Calculations on rhombohedral BaTiO<sub>3</sub> with DFT-r2SCAN yield a m<sub>h</sub> (∥ ab) of 2.1 m_e and a c-axis hole mass m<sub>h</sub>,c of 2.0 m_e.
With DFT-r2SCAN, we obtain for CdPdO3 (R-3) a m<sub>h</sub> (∥ ab) of 1.6 m_e and a c-axis hole mass m<sub>h</sub>,c of 2.8 m_e.
Calculations on YAsO<sub>4</sub> (P2<sub>1</sub>/c) with DFT-r2SCAN yield a b-axis hole effective mass of 7.3 m_e, a m<sub>h</sub> at 7° to the (001) plane normal of 15 m_e and a hole band mass in a direction inclined at 7° to [100] of 19 m_e.
With DFT-r2SCAN, we obtain for Li<sub>4</sub>CuOsO<sub>6</sub> (C2) a m<sub>h</sub> at 19° to the (001) plane normal of 4.6 m_e, a b-axis hole effective mass of 5.1 m_e and a hole band mass in a direction inclined at 19° to [100] of 7.2 m_e.
Calculations on Rb<sub>2</sub>MoS<sub>3</sub> (P-1) with r2SCAN+rVV10 yield a hole band mass in a direction inclined at 15° to [100] of 3.1 m_e, a m*<sub>h</sub> (19° off [1−1−1]) of 5.2 m_e and an effective mass of holes at 22° to the ac-plane normal of 8.6 m_e.
Calculations on Rb2CaZrSe4 (P2/m) with r2SCAN+rVV10 yield a b-axis hole effective mass of 0.27 m_e, a hole band mass in a direction inclined at 2° to [100] of 0.90 m_e and a m<sub>h</sub> at 2° to the (001) plane normal of 3.0 m_e.
Calculations on SrAl<sub>2</sub>Br<sub>8</sub> (P2/c) with r2SCAN+rVV10 yield a b-axis hole effective mass of 1.6 m_e, a hole band mass in a direction inclined at 7° to [100] of 7.0 m_e and a m<sub>h</sub> at 7° to the (001) plane normal of 10 m_e.
With r2SCAN+rVV10, we obtain for C8H11FN6O7 (Cc) a c-axis hole mass m<sub>h</sub>,c of 7.0 m_e.
With DFT-r2SCAN, we obtain for LiAgCl<sub>2</sub> (I-42d) a m<sub>h</sub> (∥ ab) of 5.3 m_e and a c-axis hole mass m<sub>h</sub>,c of 3.4 m_e.
Calculations on Ca<sub>2</sub>CeZrN<sub>4</sub> (P2/m) with DFT-r2SCAN yield a hole band mass in a direction inclined at 2° to [100] of 0.41 m_e, a b-axis hole effective mass of 0.75 m_e and a m<sub>h</sub> at 2° to the (001) plane normal of 1.7 m_e.
Calculations on Fr2ScBr5 (P4/mmm) with r2SCAN+rVV10 yield a m<sub>h</sub> (∥ ab) of 1.1 m_e.
With DFT-r2SCAN, we obtain for K<sub>3</sub>MnRh<sub>3</sub>S<sub>8</sub> (R-3m) a m<sub>h</sub> (∥ ab) of 3.7 m_e and a c-axis hole mass m<sub>h</sub>,c of 3.2 m_e.
Calculations on KSrTbBr<sub>6</sub> (P-31c) with r2SCAN+rVV10 yield a m<sub>h</sub> (∥ ab) of 11 m_e and a c-axis hole mass m<sub>h</sub>,c of 1.3 m_e.
Calculations on Dy<sub>5</sub>Ho<sub>3</sub>N<sub>8</sub> (R-3m) with DFT-r2SCAN yield a m<sub>h</sub> (∥ ab) of 0.46 m_e and a c-axis hole mass m<sub>h</sub>,c of 0.47 m_e.
With DFT-r2SCAN, we obtain for NaAlTi<sub>3</sub>O<sub>8</sub> (Cm) a m<sub>h</sub> at 19° to the (001) plane normal of 2.6 m_e, a b-axis hole effective mass of 4.2 m_e and a hole band mass in a direction inclined at 19° to [100] of 7.9 m_e.
Calculations on C<sub>14</sub>H<sub>8</sub>Li<sub>2</sub>O<sub>4</sub> (P2<sub>1</sub>/c) with r2SCAN+rVV10 yield a hole effective mass along the a axis of 6.7 m_e, a b-axis hole effective mass of 7.3 m_e and a hole effective mass perpendicular to the ab plane of 35 m_e.
Calculations on Ca<sub>3</sub>FeAlHf<sub>2</sub>SiO<sub>12</sub> (I-42d) with r2SCAN+U yield a c-axis hole mass m<sub>h</sub>,c of 3.0 m_e.
Calculations on Sc2ZrMoO8 (Cmmm) with DFT-r2SCAN yield a b-axis hole effective mass of 1.8 m_e, a c-axis hole mass m<sub>h</sub>,c of 2.2 m_e and a hole effective mass along the a axis of 2.5 m_e.
Calculations on Cs<sub>3</sub>PaF<sub>8</sub> (I4/mmm) with DFT-r2SCAN yield a m<sub>h</sub> (∥ ab) of 26 m_e.
With r2SCAN+rVV10, we obtain for CrPSe<sub>3</sub> (Pnma) a b-axis hole effective mass of 0.68 m_e, a hole effective mass along the a axis of 0.68 m_e and a c-axis hole mass m<sub>h</sub>,c of 5.3 m_e.
Calculations on HfS<sub>3</sub> (Cmcm) with r2SCAN+rVV10 yield a c-axis hole mass m<sub>h</sub>,c of 0.76 m_e, a hole effective mass along the a axis of 1.2 m_e and a b-axis hole effective mass of 4.4 m_e.
With DFT-r2SCAN, we obtain for orthorhombic ZnSnN<sub>2</sub> (Pna2<sub>1</sub>) a b-axis hole effective mass of 0.93 m_e, a hole effective mass along the a axis of 1.6 m_e and a c-axis hole mass m<sub>h</sub>,c of 2.0 m_e.
With r2SCAN+rVV10, we obtain for RbGdZnTe<sub>3</sub> (Cmcm) a hole effective mass along the a axis of 0.20 m_e, a b-axis hole effective mass of 2.0 m_e and a c-axis hole mass m<sub>h</sub>,c of 2.0 m_e.
With r2SCAN+U, we obtain for V<sub>2</sub>O<sub>3</sub>F<sub>3</sub> (P1) a m<sub>h</sub>* along [10−1] of 1.8 m_e.